According to PET-MAD-S 1.6+D3(BJ) (machine-learned potential), monoclinic In2Se5 (space group No. 9) has a volume of 28 Å³ per atom.

According to r2SCAN meta-GGA, a Va_Ra^{0} center in monoclinic Ra2ZnBi2 (space group No. 15) (30-atom cell) has a theoretical widest gap near the Fermi level of 0.766 eV and a theoretical gap between filled and empty levels of 0.000 eV.

At the r2SCAN meta-GGA level, a Va_W^{0} center (site 1 of 2) in orthorhombic TiNbW2N4 (space group No. 38) (24-atom cell) shows a density of states within about 0.4 eV of the Fermi level of 0.233 states/eV per atom.

At the r2SCAN meta-GGA level, a Pd_Ni center (site 1 of 4) in tetragonal Fe4CoNi11 (space group No. 123) (9.09% Pd) shows a density of states within about 0.4 eV of the Fermi level of 0.591 states/eV per atom, a spin polarisation near the Fermi level of -51.64 %, a net spin moment of the cell of 21.91 μB and a largest spin moment on one atom of 3.276 μB.

At the vdW-DF2 level, trigonal Ba3FeRuZnO9 (space group No. 156) (remark: not the ground state) shows a density of states within about 0.4 eV of the Fermi level of 0.469 states/eV per atom, a spin polarisation near the Fermi level of 8.98 % and a largest spin moment on one atom of 2.144 μB.

According to PBEsol+DMFT, Be substituting for Co in MnCo2Al (space group Fm-3m) (1 in 16) has a largest lasting moment of a d shell in the paramagnet of 3.241 μB and a largest instantaneous moment of a d shell of 3.463 μB.

At the r2SCAN+SOC level, a F_N center (4-fold site) in monoclinic SrHf2N3 (space group No. 12) (1 in 15) (remark: doubtful: it includes the strain energy of another functional's geometry) shows a substitution energy of -0.5 eV.

At the HSE06 hybrid DFT level, a (100)-oriented tetragonal SrCuPtGe2 surface (space group No. 119) (12.9 Å film) shows a theoretical band gap of 0.0 eV.